First-principles data

With Boltzmann equation in r2SCAN, we obtain for spinel MgRh2O4 (space group Fd-3m) (temperature: 300) a mean lattice thermal conductivity at 300 K by the Boltzmann equation in r2SCAN of 55.90 W/(m K), a lattice thermal conductivity in its worst direction at 300 K by the Boltzmann equation in r2SCAN of 55.90 W/(m K), a ratio of the best direction's lattice thermal conductivity to the worst's at 300 K by the Boltzmann equation in r2SCAN of 1.00, a mean width of the phonons, as a share of their frequency, at 300 K by the Boltzmann equation in r2SCAN of 0.46 % and a share of the lattice thermal conductivity that is tunnelling between modes at 300 K by the Boltzmann equation in r2SCAN of 0.69 %. Calculations on monoclinic Ba3LaAlGeO8 (space group Pc, No. 7) (temperature: 300) with Boltzmann equation in r2SCAN yield a mean lattice thermal conductivity at 300 K by the Boltzmann equation in r2SCAN of 1.34 W/(m K), a lattice thermal conductivity in its worst direction at 300 K by the Boltzmann equation in r2SCAN of 1.11 W/(m K), a ratio of the best direction's lattice thermal conductivity to the worst's at 300 K by the Boltzmann equation in r2SCAN of 1.32, a mean width of the phonons, as a share of their frequency, in r2SCAN at 300 K of 3.5 % and a share of the lattice thermal conductivity that is tunnelling between modes at 300 K by the Boltzmann equation in r2SCAN of 28.80 %. Calculations on Hg2CdZnSe4 (space group P-42m) (temperature: 300) with Boltzmann equation in r2SCAN+rVV10 yield a mean lattice thermal conductivity at 300 K by the Boltzmann equation in r2SCAN of 0.73 W/(m K), a lattice thermal conductivity in its worst direction at 300 K by the Boltzmann equation in r2SCAN of 0.55 W/(m K), a ratio of the best direction's lattice thermal conductivity to the worst's at 300 K by the Boltzmann equation in r2SCAN of 1.51, a mean width of the phonons, as a share of their frequency, in r2SCAN with dispersion forces at 300 K of 5.5 % and a share of the lattice thermal conductivity that is tunnelling between modes at 300 K by the Boltzmann equation in r2SCAN of 14.93 %. With Boltzmann equation in r2SCAN+rVV10, we obtain for chalcopyrite AgInTe2 (temperature: 300) a mean lattice thermal conductivity at 300 K by the Boltzmann equation in r2SCAN of 1.56 W/(m K), a lattice thermal conductivity in its worst direction at 300 K by the Boltzmann equation in r2SCAN of 1.52 W/(m K), a ratio of the best direction's lattice thermal conductivity to the worst's at 300 K by the Boltzmann equation in r2SCAN of 1.09, a mean width of the phonons, as a share of their frequency, at 300 K by the Boltzmann equation in r2SCAN of 5.00 % and a share of the lattice thermal conductivity that is tunnelling between modes at 300 K by the Boltzmann equation in r2SCAN of 6.00 %. In the lab, it shows a thermal conductivity of 0.8 W/(m K) (chalcopyrite, polycrystal, total thermal conductivity). With Boltzmann equation in r2SCAN+rVV10, we obtain for trigonal AlSi2C2N (space group P3m1, No. 156) (temperature: 300, grain: 20) a mean lattice thermal conductivity at 300 K by the Boltzmann equation in r2SCAN of 243.29 W/(m K), a lattice thermal conductivity in its worst direction at 300 K by the Boltzmann equation in r2SCAN of 181.40 W/(m K), a ratio of the best direction's lattice thermal conductivity to the worst's at 300 K by the Boltzmann equation in r2SCAN of 1.51, a mean width of the phonons, as a share of their frequency, at 300 K by the Boltzmann equation in r2SCAN of 0.16 %, a share of the lattice thermal conductivity that is tunnelling between modes at 300 K by the Boltzmann equation in r2SCAN of 0.31 % and a mean lattice thermal conductivity in r2SCAN with dispersion forces at 300 K in grains of 20 nm of 29.55 W/(m K). Calculations on orthorhombic CoAl5Te3O18 (space group Cmm2, No. 35) (temperature: 300) with Boltzmann equation in r2SCAN yield a mean lattice thermal conductivity at 300 K by the Boltzmann equation in r2SCAN of 28.53 W/(m K), a lattice thermal conductivity in r2SCAN at 300 K in the worst direction of 27.2 W/(m K), a ratio of the best direction's lattice thermal conductivity to the worst's at 300 K by the Boltzmann equation in r2SCAN of 1.08 and a mean width of the phonons, as a share of their frequency, at 300 K by the Boltzmann equation in r2SCAN of 0.58 %. With Boltzmann equation in r2SCAN, we obtain for calcite-type AlBO3 (temperature: 300, grain: 20) a mean lattice thermal conductivity at 300 K by the Boltzmann equation in r2SCAN of 44.31 W/(m K), a lattice thermal conductivity in its worst direction at 300 K by the Boltzmann equation in r2SCAN of 42.56 W/(m K), a ratio of the best direction's lattice thermal conductivity to the worst's at 300 K by the Boltzmann equation in r2SCAN of 1.06, a mean width of the phonons, as a share of their frequency, at 300 K by the Boltzmann equation in r2SCAN of 0.55 %, a share of the lattice thermal conductivity that is tunnelling between modes at 300 K by the Boltzmann equation in r2SCAN of 1.04 % and a mean lattice thermal conductivity in r2SCAN at 300 K in grains of 20 nm of 16.0 W/(m K). With Boltzmann equation in r2SCAN+rVV10, we obtain for SrPb4Se5 (space group I4/m) (temperature: 300) a mean lattice thermal conductivity at 300 K by the Boltzmann equation in r2SCAN of 1.27 W/(m K), a lattice thermal conductivity in its worst direction at 300 K by the Boltzmann equation in r2SCAN of 1.19 W/(m K), a ratio of the best direction's lattice thermal conductivity to the worst's at 300 K by the Boltzmann equation in r2SCAN of 1.19, a mean width of the phonons, as a share of their frequency, at 300 K by the Boltzmann equation in r2SCAN of 7.24 % and a share of the lattice thermal conductivity that is tunnelling between modes at 300 K by the Boltzmann equation in r2SCAN of 21.59 %.